At the r2SCAN level, a Zn atom (bonded to 3 O; to 4 O without the defect; 1.56 Å from the defect) at an O vacancy (charge 0; the missing O was bonded to 3 In and 1 Zn; nearest metals Zn at 1.6 Å, In at 1.6 Å, In at 2.3 Å, In at 2.5 Å and Ga at 3.6 Å) in InGaZnO₄ with an amorphous structure (remark: such values missed their lab check; a learned potential made the glass) shows a ⁶⁷Zn quadrupole coupling C_Q (eQV_zz/h) of -16.6 MHz and a η (EFG) of 0.65.